{"formula": "rhombohedral As3 Ga1 In4 Sb2", "sg": "R3m, rhombohedral", "xc": "GGA-PBE", "formation energy from the elements [eV/atom]": -0.16}
{"formula": "monoclinic Cu5 Pt1", "sg": "C2/m, monoclinic", "xc": "r²SCAN", "unit-cell edge length a [angstrom]": 10.75, "lattice parameter b [angstrom]": 2.692, "c-axis lattice parameter [angstrom]": 5.231, "theoretical density [g cm⁻³]": 11.60, "average nearest-neighbor distance [angstrom]": 2.522, "β angle of the conventional unit cell [°]": 104.0}
{"formula": "cubic Au1 Ga3", "sg": "Pm-3n, cubic", "case": "at 10 GPa", "xc": "GGA-PBEsol", "volume per atom [Å³ per atom]": 15.9}
{"formula": "ZnSO4", "sg": "Pnma", "case": "-3% biaxial strain in the (100) plane, other dimensions held", "xc": "GGA-PBE", "E(ε) − E(0) [meV/atom]": 11.22, "average in-plane normal stress (+ tensile, − compressive) [GPa]": -4.720}